MoOCl4* dissociation to MoOCl3* + Cl* on Cl/Mo(321) with an initial coverage of 7.2 Cl atoms/nm², 1.11 nm² cell by harmonic transition-state theory on optB88-vdW//rev-vdW-DF2 (remark: the same calculation in rev-vdW-DF2 missed its lab check on clean surfaces' barriers; the saddle has no imaginary mode on a rigid slab; the layer rearranges into a higher form than its reference, and a lower one may exist; any barrier to entering the layer is left out; may be too fast, as any rise to the separated fragments isn't counted) => log10 of the reaction probability per collision from the gas (300 °C, if the layer doesn't block it) 0.0
the reaction N2H4* → 2 NH2* on Ru(0001) precovered with 2.0 CH2CHCHCH2 per nm², 1.02 nm² cell by harmonic transition-state theory on rev-vdW-DF2 (remark: this method missed its lab check on clean surfaces' barriers; any barrier to entering the layer is left out) => log10 of the reaction probability per collision from the gas (300 °C, if the layer doesn't block it) 0.0